1. 3C-silicon carbide (F4̄3m), vanadium replacing Si, charge state +1, free-carrier scattering neglected, defect concentration 1 × 10²⁰ cm⁻³, T = 300 K, RTA: PBEsol (partly with r2SCAN force constants) + T-matrix and Boltzmann transport (remark: the same calculation in r2SCAN missed its lab check on dopants that give free carriers; the defect's scattering is probably a little low; may not be converged in the phonon mesh; from a small supercell, whose images affect the defect strongly) phonon frequency (below which 50% of the heat is carried) 3.5 THz, phonon mean free path (below which 50% of the heat is carried) 850 nm
2. hydroxylated α-cristobalite SiO₂(101) (single silanols, 4.9 OH/nm²), N atom (in C6H17N2OZr; bonded to 2 C and Zr; one of 2 alike) of the adsorbed product of the step O-Zr(NEtMe)3* + H2O → O-Zr(NEtMe)2(OH)* + HNEtMe (earlier: Zr(NEtMe)4 binds at O-H and loses NEtMe as HNEtMe), surface coverage 0.61 nm⁻²: PBEsol ΔSCF on r2SCAN+rVV10 geometries (remark: its lab check passed, but had no case like this; the product may have lower forms) core-level N 1s binding energy (from the vacuum level of the adsorbate-free surface, calibrated to one measured line) 402.92 eV
3. the reaction CHC* → CH* + C* on Si-terminated Mo5Si3(110): RPBE//rev-vdW-DF2 (remark: not checked against measurements) reaction energy (each species adsorbed separately) 0.32 eV
4. wurtzite-type AlN with magnesium substituted on 4.17% and tin on 4.17% of the cation sites, zero stress, one Al₄₄Mg₂Sn₂N₄₈ SQS supercell, coherent switching path through the planar layered-hexagonal structure: HSE06 on r2SCAN+rVV10 geometries (remark: not checked against measurements) switching barrier 225.8 meV per formula unit
5. Ga(iPr)3 adsorbed on bare Cu(111), coverage 0.67 per nm², intact: rev-vdW-DF2 (remark: the same calculation in r2SCAN+rVV10 missed its lab check; at best metastable, as a reacted form is lower in r2SCAN+rVV10) adsorption energy (negative if bound) -0.93 eV
6. third transition state in the aqueous cleavage of the Zr-O bond of Zr(OH)3-OZr(OH)3 (a cluster model of ZrO2) by HF2⁻ with NH4⁺, 3 further explicit waters, etchant at 1 mol/L, its parts already together, a path on which the metal first binds the new group; at this point: Zr-F forms: B3LYP-D4/C-PCM Zr-O distance (bond to the leaving group) 2.150 Å, magnitude of the imaginary frequency 100 cm-1, Zr-F distance (forming bond) 3.075 Å, angle between the forming bond and the bond to the leaving group 74 degrees
7. amorphous InGaZnO4 of low density (5.24 g/cm³), In atom (neighbours O at 2.06, 2.10, 2.13, 2.18 and 2.29 Å; H at 2.18 Å; nearest metal Zn at 3.16 Å; 2.18 Å from the defect) at interstitial H (charge 0; as H on metal; nearest metals Zn at 1.7 Å, In at 2.2 Å, Zn at 2.5 Å, Ga at 2.8 Å and In at 3.1 Å): r²SCAN (remark: a learned potential made the glass; the structure isn't a minimum in HSE06; this method's Ga and In couplings were 30 to 70% too small in two measured radicals; the isotropic part lacks core polarization; this form is never the stable one in HSE06) isotropic ¹¹⁵In hyperfine coupling -110 MHz, principal ¹¹⁵In hyperfine value (smallest in size) -93.0 MHz, principal ¹¹⁵In hyperfine value (middle in size) -116 MHz, principal ¹¹⁵In hyperfine value (largest in size) -119 MHz
8. amorphous In-Zn oxide (In:Zn = 1:3), O atom (neighbours In at 2.13 Å (which has 6 O), In at 2.15 Å (6 O), In at 2.16 Å (6 O), Zn at 2.28 Å (3 O); 3.62 Å from the defect) at an O vacancy (charge 0; the missing O was bonded to 1 In and 3 Zn; nearest metals Zn at 1.7 Å, Zn at 1.9 Å, In at 2.2 Å, Zn at 2.4 Å and Zn at 3.1 Å): LAK with a full core hole on r2SCAN geometries (remark: such values missed their lab check; a learned potential made the glass; it may ionize in a larger cell) shift of the onset of the O K-edge absorption (relative to the same atom without the defect) -0.38 eV, shift of the centroid of the O K-edge absorption (relative to the same atom without the defect) -0.14 eV
9. amorphous indium gallium oxide with an atomic In:Ga ratio of 3:1, O atom (bonded to 2 In and 1 Ga; 2.69 Å from the defect) at an O vacancy holding two H (charge 0; as two H on metals; the missing O was bonded to 2 In and 2 Ga; nearest metals Ga at 2.1 Å, In at 2.1 Å, Ga at 2.2 Å, In at 2.5 Å and Ga at 3.3 Å): r²SCAN (remark: not checked against measurements; a learned potential made the glass; with the core hole its sign may differ) initial-state O 1s binding-energy shift (relative to its element's mean in the defect-free film) -0.22 eV, initial-state O 1s binding-energy shift (relative to the same atom without the defect) -0.05 eV
10. ferroelectric orthorhombic zirconia, Ti in an interstitial position: DD-RSH-CAM (remark: a lower state may be missing; less sure for a partly filled d or f shell; a charge may not be stable; this method missed its lab check) transition level above valence band (+2/+1) 5.07 eV, transition level below conduction band (+2/+1) 1.40 eV, transition level above valence band (+1/0) 5.17 eV, transition level below conduction band (+1/0) 1.30 eV
11. free-standing (101) slab of polar orthorhombic (Pca21) HfO₂ with 8 cation layers, c-axis polarization, per 36 Å² cell: 1 extra F⁻ on the positive side, 1 F in place of O on the negative side: r2SCAN+rVV10 (remark: not checked against measurements) change from the bulk in the spacing between cation layers 1 and 2 (counted from the polarization's positive face) -8.8 %, change from the bulk in the spacing between cation layers 2 and 3 (counted from the polarization's positive face) 0.8 %, change from the bulk in the spacing between cation layers 3 and 4 (counted from the polarization's positive face) 0.2 %, change from the bulk in the spacing between cation layers 4 and 5 (counted from the polarization's positive face) 0.4 %, change from the bulk in the spacing between cation layers 5 and 6 (counted from the polarization's positive face) -1.9 %, change from the bulk in the spacing between cation layers 6 and 7 (counted from the polarization's positive face) 5.7 %
12. gaseous WO2(OH)(OtBu), name: (tert-butoxo)(hydroxo)dioxotungsten: B2GP-PLYP-D3(BJ)//ωB97X-D3(BJ) (remark: not checked against measurements) adiabatic ionization energy 9.89 eV, adiabatic electron affinity 0.76 eV, anion vertical detachment energy 2.06 eV
13. (501)[010] symmetric tilt grain boundary in θ-CuAl2: RPBE (remark: not checked against measurements) work of separation 1.96 J/m²
14. surface reaction CH₃CO(ads) + O(ads) → CH₂CO(ads) + OH(ads) on Ru(0001): RPBE//rev-vdW-DF2 (remark: not checked against measurements) reaction energy (each species adsorbed separately) 0.74 eV
15. face-centered cubic thallium, r2SCAN-relaxed structure: GGA-PBEsol (remark: the lattice has imaginary phonons at 295 K in one or more functionals) product ρλ of resistivity and mean free path (constant mean free path) 8.08 ×10⁻¹⁶ Ω m²
16. InP (indium phosphide), Ir replacing In, M_tot = 1 μ_B at q = +1, M_tot = 2 μ_B at q = 0: DD-r2SCAN + one-dimensional multiphonon theory with HSE06 coupling (remark: the spin is unsure; from an extrapolated curve; other routes probably dominate; such values missed their lab check badly, and real capture can be far faster) direct multiphonon capture cross-section at 300 K (hole capture at charge 0) 1.6e-20 cm²